Simulation summary

[r2SCAN on HSE06 geometries] Si, Zn_{Si}-Co_{i} complex, charge -1, spin 1, about C3v symmetry, nucleus: Si with 4 Si at 2.35 to 2.36 Å, 4.6 Å from the atom with the most spin, mean of 3 alike (remark: the isotropic part lacks core polarization): isotropic ²⁹Si hyperfine parameter A_iso = -4.55 MHz, ²⁹Si anisotropic hyperfine parameter b (with A∥ = a + 2b) = -0.61 MHz
[DD-PBE0 on HSE06 geometries] 4H-SiC, point defect Be_{C}, 4H polytype, charge +3, spin 1/2, on the quasi-cubic site of C, about C1 symmetry, nucleus: Si with 3 C at 1.82 to 1.89 Å and 1 Be at 2.24 Å, 3.4 Å from the atom with the most spin (remark: the isotropic part lacks core polarization): isotropic ²⁹Si hyperfine parameter A_iso = -102 MHz, ²⁹Si anisotropic hyperfine parameter b (with A∥ = a + 2b) = -24.8 MHz
[HSE] alpha-quartz SiO2, Ga_{Si}-K_{i} complex, charge +1, spin 1/2, about C1 symmetry, nucleus: Si with 4 O at 1.60 to 1.62 Å, 3.53 Å from the atom with the most spin (remark: HSE06, which gave the structure, may spread the hole too far; the isotropic part lacks core polarization): isotropic ²⁹Si hyperfine parameter A_iso = 8.07 MHz, ²⁹Si anisotropic hyperfine parameter b (with A∥ = a + 2b) = -0.43 MHz
[HSE] zinc-blende SiGe in F-43m, Tc on Si's site, an ordered alloy, charge 0, spin 1/2, about D2d symmetry, nucleus: Si with 4 Ge at 2.40 Å, 7.85 Å from the atom with the most spin, mean of 8 alike (remark: the isotropic part lacks core polarization): isotropic ²⁹Si hyperfine parameter A_iso = 0.68 MHz, ²⁹Si anisotropic hyperfine parameter b (with A∥ = a + 2b) = 0.15 MHz